Calculated properties

formula & symmetry & case & functional & result \\
\hline
ordered In0.5Ga0.5N & #156 & - & PET-OMat-S (machine-learned potential) & formation energy -0.17 eV per atom \\
W2MoN3 & #156 & - & DFT-PBE & bulk modulus 284 GPa \\
Hf2W2N5 & #12 & (010) surface, 6.4 Å film & rev-vdW-DF2 & work function 3.21 eV \\
PtPb4 & P4/nbm & (100) surface, 6.7 Å film & DFT-r2SCAN & density of states within about 0.2 eV of the Fermi level 0.304 states/eV per atom \\